Computed values

Formula & System & Functional & Remark & Cl 3p character of the vertically ionized orbital [%] & r.m.s. radius of the orbital that loses an electron on vertical ionisation [Å] \\
\hline
gaseous CrOCl4 & name: tetrachlorooxochromium & ωB97M-V//ωB97X-D3(BJ) & spin-contaminated & 99 & 2.1 \\